vdW-DF-cx run on intermetallic WAl4 (P1, #1), Si(Al) (site 7 of 7), sublattice concentration 1/24 (remark: doubtful: it includes the strain energy of another functional's geometry) finished: energy of substitution = -0.13 eV
GGA-PBEsol run on ScBi2SbTe6, Pb substituting for Bi (site 2 of 2) in a sheet, 1 in 4 (remark: doubtful) finished: energy of substitution = 0.23 eV
PET-OMat-S (machine-learned potential) run on intermetallic ThAu (Cmcm, #63), Hf(Th), sublattice concentration 1/12 finished: energy of substitution = 0.71 eV
PET-OMat-S (machine-learned potential) run on ordered W0.5Mo0.5S2 (P-6m2, #187), N(S) (next to 3 W), sublattice concentration 1/16 (remark: doubtful: it includes the strain energy of another functional's geometry) finished: energy of substitution = 1.59 eV
GGA-PBEsol run on ordered AlP0.6As0.4 (R3m, #160), Ge(As) (site 1 of 2), sublattice concentration 1/8 finished: energy of substitution = 1.75 eV
r²SCAN run on K2NaCl3 (P-3m1), Rb substituting for K, 1 in 8 (remark: doubtful: it includes the strain energy of another functional's geometry) finished: energy of substitution = 0.11 eV
GGA-PBEsol run on HfOS (hafnium oxysulfide) (P2_13, #198), Cl(S), sublattice concentration 1/8 finished: energy of substitution = 1.08 eV
r²SCAN run on LT-TiPtGe, Au(Pt), sublattice concentration 1/8 (remark: doubtful: it includes the strain energy of another functional's geometry) finished: energy of substitution = 2.51 eV
SCAN run on alpha-silicon nitride, O(N) (site 3 of 4), sublattice concentration 1/16 (remark: doubtful: it includes the strain energy of another functional's geometry) finished: energy of substitution = 1.13 eV
r²SCAN run on Ga3Al3N5P (P3m1, #156), Pb(Al) (site 2 of 3), sublattice concentration 1/9 finished: energy of substitution = 5.22 eV
MACE-MPA-0 (machine-learned potential) run on ordered InP0.5Sb0.5 (R3m, #160), Sn(Sb), sublattice concentration 1/7 finished: energy of substitution = 0.42 eV
SevenNet-0 (machine-learned potential) run on ordered Hf0.5Zr0.5SiO4 (I-4m2, #119), Ta(Hf), sublattice concentration 1/4 finished: energy of substitution = 2.57 eV
revPBE run on ScSbO4 (I-4, #82), Lu(Sc), sublattice concentration 1/8 (remark: doubtful: it includes the strain energy of another functional's geometry) finished: energy of substitution = 0.06 eV
GGA-PBE run on HfNi2Si2 (I4/mmm), Sb substituting for Si, 1 in 10 (remark: doubtful: it includes the strain energy of another functional's geometry) finished: energy of substitution = 2.22 eV
r2SCAN+SOC run on intermetallic TiNbW2Al12 (Fmmm, #69), Hg(Al) (next to 8 Al, 1 Nb, 1 Ti and 2 W), sublattice concentration 1/24 (remark: doubtful: it includes the strain energy of another functional's geometry) finished: energy of substitution = 0.86 eV
LDA run on YInN2 (P4/mmm), Zr substituting for In, 1 in 8 (remark: doubtful: it includes the strain energy of another functional's geometry) finished: energy of substitution = -4.61 eV